Calculated properties

amorphous In-Zn-O with In:Zn = 1:2, O atom (bonded to 2 In and 1 Zn; 3.90 Å from the defect) at an O vacancy with one H 2.6 Å away (charge -1; as H on metal; the missing O was bonded to 2 In and 1 Zn; the metals nearest to the vacant site are Zn at 1.7 Å, In at 1.7 Å, In at 1.9 Å, In at 3.2 Å and Zn at 3.7 Å) by LAK on r2SCAN geometries (remark: such values missed their lab check; a learned potential made the glass; metals trap two of the electrons, and in HSE06 such forms are almost never as stable as charge +1) → ¹⁷O quadrupole coupling constant (C_Q) 2.84 MHz
a Si dangling bond (backed by three O) near the interface of SiO2 on Si0.75Ge0.25(001) strained to Si, 3.6 Å into the amorphous SiO2 from interface 2, total charge 0, reaction: Si• + H2O → Si-OH + H by r2SCAN + transition-state theory with a kT/h prefactor (remark: one path at one site in one model; the bonds that change differ from those named; the released atom ends up bonded, not free; more than one step, with one saddle converged; not checked against measurements) → zero-point-corrected log10 of the reverse reaction rate in s⁻¹ at 125 °C -9.3, zero-point-corrected log10 of the reverse reaction rate in s⁻¹ at 400 °C 0.0
clean AlAs(110), neutral Si atom on As's site, 1.36 nm² cell by r2SCAN+rVV10 → average silicon–host bond length in the first atomic layer of the surface 2.41 Å, average silicon–host bond length (silicon in the third atomic layer) 2.46 Å, mean length of the Si atom's bonds to the host in the fourth atomic layer 2.43 Å, average Si–host bond length for Si in the sixth atomic layer 2.43 Å
β-Si3N4(0001) with 6.0 NH2 and 6.0 NH per nm², reaction N-SiH2(NHtBu)* + H → N-SiH(NHtBu)* + H2 (hydrogen abstraction by a radical; following N-H* + SiH2(NHtBu)2 → N-SiH2(NHtBu)* + tBuNH2; the grafted Si is bonded to one NH of the surface), 1.50 nm² cell by HSE06-D3(BJ)//r2SCAN+rVV10 → vacuum-aligned lowest empty level of the slab after reaction and purge of any gaseous product -1.66 eV
wurtzite BeO, Er substitutional on Be (Er_{Be}), each chemical potential set to the energy per atom of the pure element by DFT-HSE06 (remark: the guest's 4f shell is frozen; not checked against measurements) → formation energy at the VBM for charge state -3 32.16 eV
Hf-for-Ir substitution in amorphous Ir₄₅Ta₅₅, averaged over the different sites by PBEsol on r2SCAN geometries (remark: not checked against measurements; a learned potential made the glass; only 2 sites gave a value) → formation energy of the substitutional atom, bulk Hf and Ir references 0.83 eV
vitreous TiO₂, reaction Ti-O + CH3OH → Ti-OCH3 + H-O of one molecule with one Ti-O bond, at the top of the reaction barrier for one typical 1.97 Å bond, first shell of the attacked Ti: 6 O, of the leaving O: 3 Ti at 102° and 145° to the bond by r2SCAN+rVV10 (remark: a learned potential made the glass; other bonds change too; the attacked bond doesn't fully break) → imaginary vibrational frequency with the remaining glass atoms frozen 889 cm⁻¹, distance of the departing oxygen atom from the attacked titanium atom 2.05 Å, Ti–O distance (attacked atom to the molecule's O) 2.13 Å, separation between the incoming molecule's O and the transferred H 1.14 Å, d(O_leaving–H_transferred) 1.30 Å
reaction CF₃C(O)₂CHC(CF₃)O* → hfac* + O* on Ir(100), hfac: hexafluoroacetylacetonate by r2SCAN+rVV10//rev-vdW-DF2 (remark: not checked against measurements) → energy change of the surface reaction, each species adsorbed on its own -0.59 eV
CH₃CH(CH₃)CH₃ on the Al-terminated (110) surface of D0₂₃ ZrAl₃ by optB88-vdW//rev-vdW-DF2 (remark: the same calculation in rev-vdW-DF2 missed its lab check on binding energies) → harmonic ΔG_ads at 200 °C, 10 Pa 0.64 eV, harmonic ΔG_ads at 300 °C, 10 Pa 0.86 eV, harmonic ΔG_ads at 400 °C, 10 Pa 1.07 eV
gas-phase N₂H₄ activation by Pt(CH₃)₂(CO) through oxidative addition to yield Pt(CH₃)₂(NH₂)₂(CO) by transition-state theory with Eckart tunneling on r2SCAN-D4//ωB97X-D3(BJ) (remark: the same calculation in ωB97M-V missed its lab check on rates; spin-contaminated; may be far slower at low pressure) → log₁₀ of the second-order rate constant (cm³ molecule⁻¹ s⁻¹) in the infinite-pressure limit at 100 °C -28.8, log₁₀ of the second-order rate constant (cm³ molecule⁻¹ s⁻¹) in the infinite-pressure limit at 200 °C -25.8, log₁₀ of the second-order rate constant (cm³ molecule⁻¹ s⁻¹) in the infinite-pressure limit at 300 °C -23.8, log₁₀ of the second-order rate constant (cm³ molecule⁻¹ s⁻¹) in the infinite-pressure limit at 400 °C -22.3
Ge(100)-2×1 surface saturated with H–Ge–Ge–OH dimers, all oriented the same way within a row, F atom (in F5W; bonded to W) of the adsorbed product of the step O-H* + WF6 → O-WF5* + HF, adsorbate coverage of 0.78 per nm² by HSE06 ΔSCF on r2SCAN+rVV10 geometries (remark: its lab check passed, but had no case like this; the product may have lower forms; less sure, as electrons probably drifted into a level that the hole pulls down) → binding energy Eb of the fluorine 1s level with respect to the vacuum level of the surface without adsorbates (calibrated to one measured line) 689.63 eV
a-HfO₂ (6.7 F/nm²), B atom (bonded to 3 F, and to O of the surface) of intact adsorbed BF3, adsorbate coverage of 0.84 per nm² by HSE06 ΔSCF on r2SCAN+rVV10 geometries (remark: not checked against measurements; one small patch, and a learned potential made the glass; the surface is metastable, as it has a lower form) → B 1s XPS peak shift in binding energy, referenced to B with 3 bonded F neighbours in BF₃ vapour -3.11 eV
antipolar orthorhombic (Pbca) Hf0.5Zr0.5O2 with Sc on 12.5% of the cation sites and compensating vacancies on 3.12% of the O sites, clamped to the polar phase's (111) plane at -2% biaxial strain, in its own lowest orientation, one quasi-random Hf14Zr14Sc4O62 cell by DFT-r2SCAN (remark: not checked against measurements) → shortest pseudocubic lattice parameter 4.994 Å, intermediate pseudocubic lattice parameter 5.069 Å, longest pseudocubic lattice parameter 5.189 Å
the reaction SiH3Cl* → SiH2Cl* + H* on Co/Si-terminated CoSi(100) precovered with 13.7 Si per nm², 1.17 nm² cell by optB88-vdW//rev-vdW-DF2 (remark: the same calculation in rev-vdW-DF2 missed its lab check on clean surfaces' barriers) → reaction barrier measured from the adsorbed reactant 0.65 eV, reverse activation energy relative to the separately adsorbed products 1.64 eV, transition-state level on the energy profile, with the gas-phase reactant as zero 0.22 eV
4H-CSi (space group P6₃mc), As substitutional on Si adjacent to an interstitial N atom (As_{Si}–Nᵢ), energetically preferred configuration in each charge state by DFT-r2SCAN (remark: the pair may not be bound; not checked against measurements) → relaxation volume at charge +2, Fermi level at the top of the valence band 13.2 Å^3, V_rel (q = +2, EF = CBM) 13.9 Å^3, change in formation energy per unit tensile biaxial strain in the (001) plane for charge state +2 with the Fermi level at the valence band maximum -428 meV/%, rate of change of the formation energy with uniaxial-stress tensile strain along [100], q = +2, Fermi energy at the valence band edge, lowest value over orientations -218 meV/%, upper limit over orientations of the formation energy vs. tensile strain slope, uniaxial stress along [100], charge +2, Fermi energy at the valence band edge -77 meV/%
bixbyite In₂O₃, interstitial C atom (Cᵢ), net charge +4 per defect, number density 1 x 10^20/cm^3, scattering by free charge carriers excluded by HSE06 (partly with r2SCAN force constants) + T-matrix and Boltzmann transport (remark: the same calculation in r2SCAN missed its lab check on dopants that give free carriers; the defect's scattering is probably a little low) → lattice thermal conductivity κL at 300 K with the defect modeled as a massless force-constant perturbation 8.26 W m-1 K-1
a bilayer of SnSSe (Se-Sn-S from the bottom) on HfSe2 in AbC AcB stacking, sites lettered from the bottom, anions in capitals, strained to a common lattice by r2SCAN+rVV10 (remark: not checked against measurements) → perpendicular distance between facing atomic planes of neighbouring layers 3.151 Å, electrostatic potential of the top vacuum region relative to the bottom one -262.8 mV, rigid-layer shear (C) mode frequency 14.9 cm⁻¹, rigid-layer compressional mode frequency 28.1 cm⁻¹, net electron gain of the top layer from the bottom layer -0.13 ×10¹² cm⁻²
amorphous oxide with a metal composition of In:Ga:Zn = 2:3:1, O atom (bonded to 1 In and 2 Ga; 2.03 Å from the defect) at interstitial H (charge -1; as a hydroxyl; nearest metals In at 2.6 Å, Ga at 2.8 Å, In at 2.9 Å, Ga at 3.0 Å and In at 3.1 Å) by DFT-r2SCAN (remark: such values missed their lab check; a learned potential made the glass; metals trap two of the electrons, and in HSE06 such forms are almost never as stable as charge +1; includes a lasting rearrangement of the glass) → ¹⁷O quadrupole coupling constant (C_Q) 4.50 MHz, EFG asymmetry parameter η 0.45
Pt2Al3 (space group P-3m1), free-standing 0.75 nm diameter [10-10] nanowire, 20 atoms per repeat, as Al12Pt8 by RPBE on rescaled r2SCAN geometries (remark: partly reconstructed from the ideal cut; a lower structure may have been missed) → electronic DOS per atom at the Fermi energy (smearing applied, Fermi energy in the bandgap) 0.289 states/(eV atom)
diamond cubic Si, substitutional Cl (Cl_{Si}), charge 0, spin 1/2, about C1 symmetry, nucleus: Si with 3 Si at 2.31 to 2.32 Å, with the most spin by PBEsol on HSE06 geometries (remark: may be spin-contaminated) → atomic spin population (Voronoi partitioning) 0.274 electrons
MgO (space group Fm-3m), N on O's site next to N on O's site, charge +3, spin 1/2, about C2v symmetry, nucleus: O with 6 Mg at 1.91 to 2.18 Å, 3.03 Å from the atom with the most spin, mean of 2 alike by r2SCAN on HSE06 geometries → ¹⁷O quadrupole coupling constant -0.64 MHz, atomic spin population (Voronoi partitioning) 0.005 electrons
gas-phase abstraction by CH₃ from the nickel aminoalkoxide Ni(dmap)2, yielding Ni(CH₃N(CH₂)CH₂CH(CH₃)O)(dmap) and CH₄, dmap: 1-dimethylamino-2-propoxide by ωB97M-V//ωB97X-D3(BJ) (ωB97X-V for some structures) (remark: this method missed its lab check on transition metals' reaction enthalpies; spin-contaminated) → ΔH_rxn at 298 K -57.3 kJ/mol, reaction Gibbs free energy (T = 100 °C, p = 1 bar) -63.7 kJ/mol, reaction Gibbs free energy (T = 200 °C, p = 1 bar) -64.7 kJ/mol, reaction Gibbs free energy (T = 300 °C, p = 1 bar) -65.6 kJ/mol, reaction Gibbs free energy (T = 400 °C, p = 1 bar) -66.3 kJ/mol
Pmc21 MgZnO₂ doped with 2.6×10^21 cm^-3 Sn on Mg sites (12.5% substitution), neutral dopants arranged periodically in an ordered alloy, fixed undoped r2SCAN cell, without spin-orbit interaction by LAK on r2SCAN geometries (remark: not checked against measurements; the host is distorted throughout the cell) → calculated first moment of the Sn s gap-state energy referenced to the VBM 1.54 eV, calculated Sn s gap-state band bottom, measured from the valence-band maximum 1.15 eV, calculated top of the Sn s level in the gap above the valence band edge 1.69 eV, occupation of the in-gap Sn s state 100 %, Sn-projected weight of the Sn s-derived gap state 32 %
reaction TiCl4* → TiCl3* + Cl* on Al-terminated γ-TiAl(110) precovered with 8.8 Cl per nm², supercell area of 1.37 nm² by harmonic transition-state theory on rev-vdW-DF2 (remark: this method missed its lab check on clean surfaces' barriers; the surface itself rearranges; the layer has a lower arrangement that the search missed; the layer rearranges into a higher form than its reference, and a lower one may exist; the search may have missed a lower arrangement of the layer; may include a further rebuilding of the surface; the layer is metastable; only an estimate, as no saddle converged; may be too fast, as any rise to the separated fragments isn't counted) → log10 of the rate constant of the forward reaction in s⁻¹ at 200 °C -15.5, log10 of the rate constant of the forward reaction in s⁻¹ at 300 °C -10.8, log10 of the rate constant of the forward reaction in s⁻¹ at 400 °C -7.6
β-Ga₂O₃, C substitutional on O adjacent to an interstitial Li atom (C_{O}–Liᵢ), charge 0, spin 1/2, on the O site with 4 Ga at a mean 2.01 Å, about C1 symmetry, nucleus: Ga with 5 O at 1.95 to 2.17 Å and 1 C at 2.05 Å, 2.05 Å from the atom with the most spin by r2SCAN on HSE06 geometries (remark: this charge is never the stable one) → e²qQ/h for ⁶⁹Ga -35.0 MHz, atomic spin population (Voronoi partitioning) 0.019 electrons
amorphous Ga-Zn-O with Ga:Zn = 5:1, O atom (bonded to 3 Ga and 1 Zn; 2.39 Å from the defect) at an O vacancy holding one H (charge +1; as H on metal; the missing O was bonded to 3 Ga; nearest metals Ga at 1.7 Å, Ga at 2.7 Å, Ga at 2.8 Å, Ga at 3.1 Å and Ga at 3.4 Å) by LAK on r2SCAN geometries (remark: such values missed their lab check; a learned potential made the glass) → ¹⁷O quadrupole coupling constant (C_Q) 4.38 MHz
amorphous oxide with a metal composition of In:Ga:Zn = 1:4:1, In atom (with a share of the trapped electrons; neighbours O at 2.17, 2.19, 2.29 and 2.32 Å; nearest metal Zn at 2.57 Å; 4.3 Å from the defect) at interstitial H (charge -1; as a hydroxyl; nearest metals Zn at 2.3 Å, Ga at 2.3 Å, In at 2.5 Å, Ga at 2.8 Å and Ga at 3.0 Å) by LAK on r2SCAN geometries (remark: such values missed their lab check, which had only other elements; a learned potential made the glass; metals trap two of the electrons, and in HSE06 such forms are almost never as stable as charge +1) → indium-115 quadrupolar coupling C_Q 393 MHz, EFG asymmetry parameter η 0.36
Co₂Si (space group Pnma), randomly located silicon vacancy defects (V_Si), 9% Si-site defects, equivalent to 3.1 in every 100 lattice sites, spins initialized ferromagnetically, lattice vibrations neglected, direction-averaged by PBEsol + Kubo-Greenwood (remark: may be somewhat high, as the method gives the perfect crystal a resistivity too; unreliable and perhaps mostly an artifact, as the method gives even the perfect crystal a sizable resistivity; the host has few or slow carriers, so it may be off severalfold; any ferromagnetism of this host is weak, and may not be real) → residual resistivity ρ_↑ of the spin channel parallel to the initial magnetic moments 130 uOhm cm, residual resistivity ρ_↓ of the spin channel antiparallel to the initial magnetic moments 280 uOhm cm
perovskite BaTiO3 with 1 Ga for Ti and 1 Ta for Ti in 8 formula units, lowest arrangement found, stress-free, space group Cm, pseudocubic axes a ≤ b ≤ c, single domain at 0 K and fixed strain by r2SCAN+rVV10 with PBEsol's Born charges and ε∞ (remark: this method missed its lab check; the cell is polar, so this may be a frozen ferroelectric's response) → minimum principal static relative permittivity 32.1, second-largest eigenvalue of the total (electronic + ionic) dielectric tensor 63.4, maximum static dielectric eigenvalue ε_max 70.7
O₄SiZr (space group I4₁/amd), La substitutional on Zr adjacent to an interstitial H atom (La_{Zr}–Hᵢ), charge -1, spin 1/2, about C1 symmetry, nucleus: Zr with 8 O at 2.15 to 2.36 Å, with the most spin by r2SCAN on HSE06 geometries (remark: not checked against measurements; this charge is never the stable one) → ⁹¹Zr quadrupole coupling constant CQ -42.7 MHz
CoCp(CO)2 adsorbed on fluorinated rutile SnO2(110), with 4.7 terminal F and 4.7 bridging F per nm², coverage 0.78 per nm², intact by r2SCAN+rVV10 (remark: the gap nearly closes, so it's sensitive to the cell and method) → shortest bond length between an Co atom of the adsorbate and an F atom of the surface 2.21 Å, largest Δd(Co-C) on adsorption 0.075 Å, largest change in C-C bond length on adsorption -0.028 Å, largest Δd(C-O) on adsorption -0.017 Å
AsGa (space group F4̄3m), manganese on the gallium site at the undissociated screw dislocation, Burgers vector 1/2⟨110⟩, line along ⟨110⟩, core structure: glide set, reconstructed with a double period, one defect per 16.0 Å of line by DFT-r2SCAN (remark: this method missed its lab check in Si) → dislocation binding energy of the defect with charge -1, positive if attractive 0.47 eV, dislocation binding energy of the defect with charge 0, positive if attractive 0.68 eV